Calculated properties

Al$_3$P$_2$As (P3m1, #156), (0001) in-plane biaxial strain of -1.6% by PBEsol → low-frequency dielectric constant 10.7
CoPd$_2$Ni$_3$ (C2, #5) by PBEsol → calculated band gap 0.00 eV
Zr$_2$CrSi$_6$ (C222, #21) by LDA (remark: doubtful: the average over energy may be far from the value at the Fermi level itself, and can even change the other way) → near-Fermi-level density of states (DOS, window half-width ≈ 0.2 eV) 0.348 states/eV per atom
L21 ZnCo$_2$Ge, at the lattice parameters of FeCo$_2$Ge by PBEsol → near-Fermi-level density of states (DOS, window half-width ≈ 0.2 eV) 0.644 states/eV per atom, average Fermi velocity 2.667 10⁵ m/s, electron spin polarization in an energy window around E$_F$ 19.52 %, largest local spin magnetic moment μ$_{spin}$ 0.091 μ_B, polarization-averaged intraband plasma energy 4.272 eV, direction-averaged ρλ 12.05 10⁻¹⁶ Ω m²